Calculated properties

With MACE-MPA-0 (machine-learned potential), we obtain for Sn3Se4 [C2/m] (remark: without LO-TO splitting) a top optical phonon of 159 cm⁻¹.
Calculations on Ga substituting for Al (next to 8 Al and 4 W) in W2RuAl5 [P4/mmm] (1 in 20) with DFT (LDA) yield a density of states within about 0.4 eV of the Fermi level of 0.608 states/eV per atom.
Calculations on the (100) surface of CaAg2GeS4 [I222] (16.9 Å film) with DFT-r2SCAN yield an ionization potential of 5.38 eV.
Calculations on the (11-20) surface of La2RhSe [R-3m] (4.1 Å film) with r2SCAN+SOC (remark: doubtful: the average over energy may be far from the value at the Fermi level itself, and can even change the other way) yield a density of states within about 0.2 eV of the Fermi level of 0.711 states/eV per atom.
With r2SCAN+D3(BJ), we obtain for N substituting for O in Pd2OCl2 (palladium(II) oxychloride) [I41/amd] (25% N doping) (remark: doubtful: the moment doesn't fit the electron count, so bands are partly filled on this k-mesh) a net spin moment of the cell of 0.559 μB and a largest spin moment on one atom of 0.066 μB.
Calculations on ScSbSe2S [Pm] with HSE06+D3 yield a calculated band gap of 1.22 eV.
Calculations on the (110) MgHN surface [Ama2] (t_film = 8.8 Å) with WC yield an electron affinity of 2.44 eV.
Calculations on the (010) WTa11 surface [Cmmm] (t_film = 6.9 Å) with HISS yield a calculated band gap of 0.00 eV.
Calculations on Cl substituting for O in AgNCO [P21/m] (sublattice concentration 1/8) with DD-RSH-CAM yield a calculated widest gap near the Fermi level of 3.170 eV, a calculated gap between filled and empty levels of 1.411 eV, a net spin moment of the cell of 1 μB and a largest spin moment on one atom of 0.281 μB.
Calculations on a (001) film of TiMoAl4 (about 12 Å thick ({001} on the underlying tetragonal axes), with Cu for the outermost Ti) with DFT-PBEsol yield a mean distance to the nearest neighbour of 2.662 Å, a height between the outermost atoms of 10.32 Å and a distance from a replaced site to the nearest atom of the rest of the film of 2.582 Å.
With DFT-r2SCAN, we obtain for the (010) surface of Y6CuSe3S2 [C2/m] (11.9 Å film) a work function of 2.59 eV.
With DFT-PBEsol, we obtain for the (100) BiPt2Y2 surface [P4/mbm] (t_film = 3.9 Å) a density of states within about 0.2 eV of the Fermi level of 0.350 states/eV per atom.
With rVV10, we obtain for Ru substituting for Se (site 3 of 3) in HfSe3 (hafnium triselenide) [P21/m] (sublattice concentration 1/24) (remark: doubtful) a substitution energy of 3.57 eV.
Calculations on WO3 (tungstic oxide) [P63/mcm] with SCAN+rVV10 (remark: doubtful: it includes the strain energy of another functional's geometry) yield an energy of formation of -2.28 eV per atom. As measured, WO3 (P21/c) has a formation enthalpy of -201.45 kcal/mol (298 K, yellow form).
With DFT-r2SCAN, we obtain for Mn2TiSb [Fm-3m] (remark: doubtful) a density of states within about 0.4 eV of the Fermi level of 0.635 states/eV per atom, a spin polarisation near the Fermi level of -34.39 % and a largest spin moment on one atom of 2.911 μB.
With DFT-r2SCAN, we obtain for S substituting for N (site 1 of 5) in Hf4Cr3C2N5 [R3m] (20% S) a lattice constant a of 3.179 Å, a lattice constant c of 55.18 Å, a mean distance from the doped site to its 6 nearest neighbours of 2.559 Å and a change in volume per atom of 6.998 %.